We ran r2SCAN molecular dynamics on the recoil ejection of SiH from the surface of Si(110), with one H on each top Si atom (kick along the outward normal to the group SiH as a whole, which has 3 Si-Si bonds to the surface and whose Si lies 1.22 Å below the highest atom, 1.25 nm² cell at 0 K, one trajectory after a recoil of 10.53 eV) and found that its Δz(SiH, t = 6.55 fs) is 0.54 Å, its Δz(SiH, t = 13.41 fs) is 1.05 Å, its Δz(SiH, t = 21.27 fs) is 1.57 Å, its Δz(SiH, t = 29.22 fs) is 2.00 Å, its Δz(SiH, t = 42.22 fs) is 2.57 Å and its Δz(SiH, t = 55.64 fs) is 3.01 Å.